First-principles data

When an O atom (bonded to 1 In, 1 Ga and 1 Zn; 2.65 Å from the defect) at an O vacancy (charge 0; the missing O was bonded to 2 In, 1 Ga and 1 Zn; nearest metals Zn at 1.5 Å, Ga at 1.6 Å, In at 2.3 Å, In at 2.6 Å and Zn at 3.8 Å) in low-density amorphous InGaZnO4 (5.53 g/cm³) is calculated with r²SCAN (remark: such values missed their lab check; a learned potential made the glass), the C_Q(¹⁷O) is 4.65 MHz and the quadrupole asymmetry parameter η is 0.32.